When Pb2ZrNbO6 (P4/mmm) (-0.75% uniaxial deformation along [001]) is calculated with MACE-MPA-0 (machine-learned potential), the volume per atom is 14 A^3/atom.
We ran rVV10 on CoNiSn2 (Pmm2) (+2.4% axial strain along [100] at fixed cross-section) and found that its DOS near E_F (about ±0.2 eV) is 0.631 states/eV per atom, its mean Fermi speed is 2.799 10⁵ m/s, its spin polarisation of the electronic states near the Fermi level is -53.32 % and its maximum local spin moment is 0.477 μ_B.
When GeSi4C5 (R3m) (at the lattice parameters of SnSi4C5) is calculated with GFN1-xTB (tight binding), the CBM effective mass is 0.43 m_e.
In experiments on Mn3AlC (Pm-3m), the ordered moment is 1.25 μB (perovskite type, for Mn). When Mn3AlC (Pm-3m) is calculated with DFT-PBE, the DOS near E_F (about ±0.2 eV) is 0.766 states/eV per atom, the spin polarisation of the electronic states near the Fermi level is -42.11 %, the maximum local spin moment is 1.352 μ_B, the Drude plasma energy ħω_p averaged over directions is 3.378 eV and the ρ_0λ averaged over transport directions is 11.65 10⁻¹⁶ Ω m².
When Ga3AlN4 (R-3m) (biaxial ε_∥ = -0.75%, (0001) plane) is calculated with GFN1-xTB (tight binding), the elastic strain energy is 0.850 meV atom⁻¹ and the avg. in-plane stress (+ = tension) is -1.736 GPa.
We ran DFT (LDA) on InCuS (Pma2) and found that its DOS near E_F (about ±0.4 eV) is 0.199 states/eV per atom.
We ran DFT (LDA) on MgCdZnO3 (Cm) (biaxial ε_∥ = +0.5%, (001) plane) and found that its hole effective mass (harmonic mean over directions) is 0.530 m_e, its elastic strain energy is 0.274 meV atom⁻¹ and its avg. in-plane stress (+ = tension) is 0.683 GPa.
We ran MS2 on ZnSiN2 (R3m) (at 15 GPa) and found that its CBM effective mass is 0.44 m_e.